- tetragonal CuPuAsF [P4/nmm]: hybrid DFT (HSE06) computed band gap 0.00 eV
- tetragonal PdRuY₂C [P4/mmm]: DFT (r2SCAN) unscreened Drude ħω_p 5.11 eV, minimum unscreened plasma energy over polarizations 4.13 eV, lowest plasmon energy ħω_pl 7.97 eV, localised surface plasmon Q factor (−ε1/ε2) for 633 nm light 0.26, solar absorptivity of the opaque material 43 %, luminous transmittance of a 10 nm thick film 42 %